First-principles data

[r²SCAN on r²SCAN+rVV10 geometries] clean (0001) surface of ruthenium, surface Ru atom (bonded to 9 Ru, and to Cl and W of the adsorbate; 0.1 Å above the adsorbate-free surface's top heavy atom; one of 2 alike) beside the adsorbed product of the step WCl5 → WCl4* + Cl*, coverage 0.99 per nm² (remark: the product may have lower forms): Bader charge of Ru (ground state) = 0.02 e, Bader charge of Ru (with the core hole, counting its charge) = -0.26 e, range of the initial-state Ru 3d5/2 shifts over the like atoms (highest less lowest) = 0.12 eV
[r²SCAN on r²SCAN+rVV10 geometries] bare (110) face of RuAl, surface Ru atom (bonded to 6 Al and 4 Ru, and to Ti of the adsorbate; 0.1 Å below the adsorbate-free surface's top heavy atom) beside intact adsorbed TiF4, coverage 1.00 per nm²: Bader charge of Ru (ground state) = -1.89 e, Bader charge of Ru (with the core hole, counting its charge) = -1.79 e